{"compound": "CuPtSbS3", "space_group": "P2_12_12_1", "method": "DFT-r2SCAN", "energy separation between the two highest valence bands [eV]": 0.00}
{"compound": "TiP2O7", "space_group": "Pa-3", "method": "DFT-r2SCAN", "energy separation between the two highest valence bands [eV]": 0.00}
{"compound": "C4H11N2O6P", "space_group": "P21", "method": "r2SCAN+rVV10", "energy separation between the two highest valence bands [eV]": 0.02}
{"compound": "Sr3In2F12", "space_group": "P4/mbm", "method": "DFT-r2SCAN", "energy separation between the two highest valence bands [eV]": 0.00}
{"compound": "RbPO3", "space_group": "Pnma", "method": "DFT-r2SCAN", "energy separation between the two highest valence bands [eV]": 0.00}
{"compound": "C13H14BrN3O2", "space_group": "P-1", "method": "r2SCAN+rVV10", "energy separation between the two highest valence bands [eV]": 0.01}
{"compound": "C13H8Cl2O", "space_group": "C2/c", "method": "r2SCAN+rVV10", "energy separation between the two highest valence bands [eV]": 0.00}
{"compound": "Ca2AlF7", "space_group": "Pnma", "method": "DFT-r2SCAN", "energy separation between the two highest valence bands [eV]": 0.00}
{"compound": "C12H21NO3S", "space_group": "P2_1", "method": "r2SCAN+rVV10", "energy separation between the two highest valence bands [eV]": 0.00}
{"compound": "Tl4Cd3F10", "space_group": "I4/mmm", "method": "DFT-r2SCAN", "energy separation between the two highest valence bands [eV]": 0.00}
{"compound": "Y2(SeO3)3", "space_group": "P63/m", "method": "DFT-r2SCAN", "energy separation between the two highest valence bands [eV]": 0.00}
{"compound": "AgCdBr3", "space_group": "P21/m", "method": "r2SCAN+rVV10", "energy separation between the two highest valence bands [eV]": 0.04}